Calculated properties

| formula | case | functional | remark | intensity-weighted band centre (harmonic) [cm^-1] |
|---|---|---|---|---|
| alpha-cristobalite SiO2 (101) surface carrying 4.9 × 10¹⁴ single silanols/cm² | band of the Si-O stretch of OH bonded to Si (mixed with the motion of the slab's own bonds; the higher in wavenumber of 2 such; 2 modes per cell) at the reacting site after the step O-H* + SiMe3(NC4H8) → O-SiMe2(NC4H8)* + CH4, 1.6 nm² per periodic cell | rev-vdW-DF2 | such values missed their lab check in r2SCAN+rVV10; the product may have lower forms | 954 |